## wurtzite GaN, interstitial Mo, charge +2, spin 1, about Cs symmetry, nucleus: Ga with 4 N at 1.91 to 1.99 Å, 3.87 Å from the atom with the most spin, mean of 2 alike
DD-PBE0 on HSE06 geometries results
remark: the isotropic part lacks core polarization
isotropic ⁶⁹Ga hyperfine coupling a: 6.74 MHz
axial ⁶⁹Ga hyperfine coupling b (A∥ = a + 2b): 0.57 MHz